Compound & Symmetry & Theory & Result \\
\hline
tetragonal Ti$_2$TaNbNi$_2$Al$_{10}$ & I4/mmm, no. 139 & r2SCAN meta-GGA & transverse sound velocity v$_t$ of the polycrystalline aggregate 3.982 km/s; Debye temperature (elastic) 531.5 K \\
hexagonal BaCaNH & P6$_3$mc, no. 186 & r2SCAN+D3(BJ) & mean atomic volume 19.2 Å^3/atom \\